Computed values

DFT-LDA predicts that the (11-20) surface plane of HgMgTe<sub>2</sub> (R3m) (thickness t = 4.6 Å) has an ionization potential of 5.67 eV.
DFT (PBEsol) gives Ti substituting for In in wurtzite InN (P63mc) (1 in 18) a substitution energy of -3.12 eV.